crystal  space group  system  observed  method  remark  result
cubic FeV  Pm-3m  -1.5% (001) biaxial strain, out-of-plane dimension fixed  unstrained FeV (Pm-3m): ordered moment 0.9 μB (for Fe, ordered alloy, sublattice average, slight atomic disorder, neutron diffraction)  LDA  -  density of states N(E) averaged over approximately EF ± 0.2 eV 1.511 states/eV per atom; mean Fermi velocity ⟨vF⟩ 2.585 10⁵ m/s; spin polarization around the Fermi energy 56.06 %; largest local spin magnetic moment μ_spin 0.674 μB
Ta4NbN5  P-6m2  -  -  LDA  -  density of states N(E) averaged over approximately EF ± 0.2 eV 0.051 states/eV per atom
monoclinic ordered Ta0.75Nb0.25C  C2/m  (001) plane strained biaxially by +3%  -  revTPSS  -  density of states N(E) averaged over approximately EF ± 0.2 eV 0.351 states/eV per atom
LiCaAlP2  Pmmm  -2.25% biaxial strain in the (001) plane, other dimensions held  -  PBE  -  density of states N(E) averaged over approximately EF ± 0.2 eV 0.497 states/eV per atom; average of the two in-plane principal stresses (tension taken as positive) -2.286 GPa
Sr3SnO  Pm-3m  on the lattice of Ca3SnO  -  LDA  -  density of states N(E) averaged over approximately EF ± 0.2 eV 0.045 states/eV per atom
rhombohedral Bi2ZrSr  R-3m  -  -  rev-vdW-DF2  -  density of states N(E) averaged over approximately EF ± 0.2 eV 0.262 states/eV per atom; mean Fermi velocity ⟨vF⟩ 5.614 10⁵ m/s
hexagonal tantalum(IV) telluride  P63/mmc  -  -  PBE+D3(BJ)  -  density of states N(E) averaged over approximately EF ± 0.2 eV 0.925 states/eV per atom
hexagonal InBN2  P-6m2  -  -  optB86b-vdW  -  density of states N(E) averaged over approximately EF ± 0.2 eV 0.118 states/eV per atom
orthorhombic TiHf2N3  Immm  -  -  PBEsol  -  density of states N(E) averaged over approximately EF ± 0.2 eV 0.376 states/eV per atom
monoclinic SnAl4Cu4Pd  Cm  (001) plane strained biaxially by +0.5%  -  PBEsol  doubtful: the k-mesh, or the interpolation on it, may be too coarse  density of states N(E) averaged over approximately EF ± 0.2 eV 0.238 states/eV per atom
fcc Ca  Fm-3m  -  -  PBEsol  -  density of states N(E) averaged over approximately EF ± 0.2 eV 1.314 states/eV per atom
hexagonal GaNaSSe  P-6m2  -  -  PBE+D3  -  density of states N(E) averaged over approximately EF ± 0.2 eV 0.472 states/eV per atom